DFT results

Calculations on the neutral Vac$_\text{La}$ defect (site 1 of 2) in SrLa$_2$HfO$_6$ (R3) (40-atom cell, μ$_i$ = μ$_i$(pure element)) with PET-OMat-S (machine-learned potential) yield a defect formation enthalpy ΔH$_f$ of 11.5 eV. With DFT-PBEsol, we obtain for the neutral Va$_\text{Al}$ defect in D03 V$_3$Al (V-rich case, periodic cell with 32 atoms) a defect formation enthalpy ΔH$_f$ of 2.1 eV. Calculations on the neutral Vac$_\text{Ga}$ defect (6-fold site) in MnFe$_6$Ga$_6$ (Immm) (26-atom cell, μ$_i$ = μ$_i$(pure element)) with DFT-r2SCAN (remark: doubtful: it includes the strain energy of another functional's geometry) yield a defect formation enthalpy ΔH$_f$ of 2.5 eV. Calculations on the neutral Vac$_\text{As}$ defect (site 2 of 5) in Ga$_6$As$_5$Sb (P3m1) (36-atom cell, μ$_i$ = μ$_i$(pure element)) with DFT-PBEsol yield a defect formation enthalpy ΔH$_f$ of 2.9 eV. With DFT-r2SCAN, we obtain for the neutral Va$_\text{V}$ defect in V$_2$W$_2$CN$_3$ (Fmm2) (24-atom cell, μ$_i$ = μ$_i$(pure element)) a defect formation enthalpy ΔH$_f$ of 4.2 eV. With DFT-r2SCAN, we obtain for the neutral Ti$_\text{i}$ defect in Nb$_3$TiC$_2$Ge$_2$ (P3m1) (32-atom cell, μ$_i$ = μ$_i$(pure element)) a defect formation enthalpy ΔH$_f$ of 1.7 eV. With BLYP, we obtain for a neutral Zn vacancy in Zr2MnZn (P4/mmm) (32-atom cell, from the pure elements) (remark: doubtful: it includes the strain energy of another functional's geometry) a defect formation enthalpy ΔH$_f$ of 0.8 eV. With WC, we obtain for the neutral Sc$_\text{In}$ defect in ScIn (P4/mmm) (Sc-rich case, periodic cell with 32 atoms) (remark: doubtful: it includes the strain energy of another functional's geometry) a defect formation enthalpy ΔH$_f$ of -0.1 eV. Calculations on a neutral O vacancy (site 6 of 8) in NbTi3O8 (Cm) (36-atom cell, from the pure elements) with BEEF-vdW (remark: doubtful: it includes the strain energy of another functional's geometry) yield a defect formation enthalpy ΔH$_f$ of 5.1 eV. Calculations on a neutral Co interstitial in MgCo (Fd-3m) (24-atom cell, Mg-rich) with DFT-HSE06 (remark: doubtful: it includes the strain energy of another functional's geometry) yield a defect formation enthalpy ΔH$_f$ of 1.4 eV. Calculations on the neutral Vac$_\text{N}$ defect in TiNb$_3$CN$_3$ (Pm$\bar{3}$m) (32-atom cell, μ$_i$ = μ$_i$(pure element)) with DFT-HSE06 (remark: doubtful: it includes the strain energy of another functional's geometry) yield a defect formation enthalpy ΔH$_f$ of 1.7 eV. Calculations on the neutral Vac$_\text{Se}$ defect (site 4 of 5) in a sheet of Zr$_4$SnSe$_{10}$ (30-atom cell, μ$_i$ = μ$_i$(pure element)) with r2SCAN+SOC (remark: doubtful: it includes the strain energy of another functional's geometry) yield a defect formation enthalpy ΔH$_f$ of 1.2 eV. Calculations on the neutral In$_\text{Al}$ defect (site 1 of 2) in In$_4$GaAl$_3$Sb$_8$ (Fmm2) (32-atom cell, μ$_i$ = μ$_i$(pure element)) with TM (remark: doubtful: it includes the strain energy of another functional's geometry) yield a defect formation enthalpy ΔH$_f$ of 0.0 eV. With r2SCAN+SOC, we obtain for the neutral Ru$_\text{Sc}$ defect in ScNbRuRh (F$\bar{4}$3m) (32-atom cell, μ$_i$ = μ$_i$(pure element)) a defect formation enthalpy ΔH$_f$ of 1.8 eV. Calculations on a neutral Si interstitial in SnGe3Si12 (Cm) (48-atom cell, from the pure elements) with PET-OMat-S (machine-learned potential) yield a defect formation enthalpy ΔH$_f$ of 2.6 eV. With DFT-HSE06, we obtain for the neutral Ba$_\text{Al}$ defect (5-fold site) in BaAuAl$_6$ (P4/mmm) (32-atom cell, μ$_i$ = μ$_i$(pure element)) (remark: doubtful: it includes the strain energy of another functional's geometry) a defect formation enthalpy ΔH$_f$ of 1.8 eV. With mBEEF, we obtain for a neutral Si-on-Ge antisite in GeSi3 (Pmmn) (32-atom cell, Si-rich) (remark: doubtful: it includes the strain energy of another functional's geometry) a defect formation enthalpy ΔH$_f$ of 0.0 eV. Calculations on the neutral La$_\text{Rh}$ defect (6-fold site) in La$_3$Rh$_7$Au$_2$ (C2/m) (36-atom cell, μ$_i$ = μ$_i$(pure element)) with PET-OMat-S (machine-learned potential) yield a defect formation enthalpy ΔH$_f$ of 1.1 eV. With AM05, we obtain for the neutral Al$_\text{i}$ defect in Ga$_2$AlP$_3$ (Cm) (36-atom cell, μ$_i$ = μ$_i$(pure element)) (remark: doubtful: it includes the strain energy of another functional's geometry) a defect formation enthalpy ΔH$_f$ of 3.6 eV. With DFT-HSE06, we obtain for the neutral Li interstitial in RuScSr2O6 (R-3) (30-site supercell, all Δμ = 0 relative to the elemental phases) (remark: not the ground state; doubtful: it includes the strain energy of another functional's geometry) a defect formation enthalpy ΔH$_f$ of -0.2 eV. Calculations on the neutral Vac$_\text{Pd}$ defect in BaSrPdAl (R3m) (28-atom cell, μ$_i$ = μ$_i$(pure element)) with SevenNet-0 (machine-learned potential) yield a defect formation enthalpy ΔH$_f$ of 2.2 eV. Calculations on a neutral Zr vacancy (site 1 of 2) in ZrS2 (C2/m) (36-atom cell, S-rich) with DFT-HSE06 (remark: doubtful: it includes the strain energy of another functional's geometry) yield a defect formation enthalpy ΔH$_f$ of 3.1 eV. Calculations on the neutral Vac$_\text{In}$ defect (site 1 of 3) in In$_7$AlAs$_8$ (I$\bar{4}$m2) (32-atom cell, μ$_i$ = μ$_i$(pure element)) with WC (remark: doubtful: it includes the strain energy of another functional's geometry) yield a defect formation enthalpy ΔH$_f$ of 3.1 eV. Calculations on the neutral Vac$_\text{Ta}$ defect (site 2 of 2) in Ta$_4$InC$_2$P (P$\bar{6}$m2) (32-atom cell, μ$_i$ = μ$_i$(pure element)) with DFT-r2SCAN yield a defect formation enthalpy ΔH$_f$ of 2.2 eV.